crystal	space group	case	functional	mean binding energy of cesium in the interstices [eV per atom]	volume expansion upon Cs insertion [%]	cesium atoms accommodated per host formula unit	energy of the Cs-filled structure relative to competing phases [meV per atom]
Cs3FeO3	C2/m, monoclinic	element: Cs	r²SCAN+rVV10	-0.25	37.4	1	52